Calculated properties

* CsCl-type RuAl Σ3 (112)[1-10] symmetric tilt boundary with Ag replacing Al, solute coverage 1.15 atoms/nm²: r2SCAN (remark: not checked against measurements; a lower, rearranged form isn't counted) most-stable-site segregation energy, bulk RuAl same-site reference, negative when bound -0.63 eV